When TiTa2VS8 [P2/m] (lattice parameters set to HfTa2VS8 values) is calculated with HSE03, the magnetic moment is 0.12 Bohr magnetons per atom. When Rh3Co2 [Cmmm] is calculated with DFT-PBEsol, the magnetic moment is 0.87 Bohr magnetons per atom. When ScTi2MnO6 [R3] is calculated with DFT-PBEsol, the magnetic moment is 0.40 Bohr magnetons per atom. When SrMg2NiF8 [P2/m] (parallel spin configuration) is calculated with DFT-r2SCAN, the magnetic moment is 0.17 Bohr magnetons per atom. We ran HSE12s on Co2CuIn4 [C2/m] and found that its magnetic moment is 0.53 Bohr magnetons per atom. We ran MS-B86bl on MgCoIrSn [F-43m] and found that its magnetic moment is 0.27 Bohr magnetons per atom. We ran vdW-DF2 on Ru4IrCo [P3m1] (-1.6% uniaxial deformation along [11-20]) and found that its magnetic moment is 0.21 Bohr magnetons per atom. We ran DFT-PBEsol on MoAgCl6 [R-3] and found that its magnetic moment is 0.12 Bohr magnetons per atom. When CrCo6Sn [P4/mmm] is calculated with rVV10 (remark: doubtful), the magnetic moment is 0.49 Bohr magnetons per atom. We ran HLE17 on Cd4Mn6TeS3Se6 [Pm] (magnetic ordering: ferromagnetic) and found that its magnetic moment is 1.50 Bohr magnetons per atom. When Ta2Ir5Fe [Amm2] is calculated with MS1, the magnetic moment is 0.10 Bohr magnetons per atom. When ZrCo5 [F-43m] is calculated with DFT (LDA), the magnetic moment is 1.04 Bohr magnetons per atom. We ran DFT (LDA) on Sn2VSSe5 [P3m1] and found that its magnetic moment is 0.12 Bohr magnetons per atom. We ran DFT-PBEsol on Al2CoCu2 [I4/mmm] and found that its magnetic moment is 0.07 Bohr magnetons per atom. When CrIr2Ni [I-4m2] is calculated with DFT-PBEsol, the magnetic moment is 0.00 Bohr magnetons per atom. We ran DFT-r2SCAN on RuNiPtIn [F-43m] and found that its magnetic moment is 0.57 Bohr magnetons per atom. When alpha-MnMoO4-type CrVO4 is calculated with PBEsol+SOC, the magnetic moment is 0.50 Bohr magnetons per atom. When VWS2Se2 [P-3m1] is calculated with r2SCAN+D3(BJ), the magnetic moment is 0.16 Bohr magnetons per atom. We ran DFT-r2SCAN on RaCrF6 [R-3m] (lattice parameters set to RaMoF6 values) and found that its magnetic moment is 0.25 Bohr magnetons per atom. We ran DFT-HSE06 on Sr2LaRuO6 [P-1] (lattice parameters set to Ba2LaRuO6 values) and found that its magnetic moment is 0.30 Bohr magnetons per atom. When TiCoPtAl [F-43m] is calculated with DFT-PBEsol, the magnetic moment is 0.40 Bohr magnetons per atom. We ran DFT-PBEsol on LuFe2CoC [P4/mmm] (on the lattice of ScFe2CoC) and found that its magnetic moment is 0.05 Bohr magnetons per atom. When FeGa2Al6 [P-62m] is calculated with DFT-HSE06, the magnetic moment is 0.06 Bohr magnetons per atom. When CaCuFeGe2 [I-4m2] (+1.2% biaxial strain in the (001) plane) is calculated with DFT-PBEsol (remark: not the ground state), the magnetic moment is 0.43 Bohr magnetons per atom.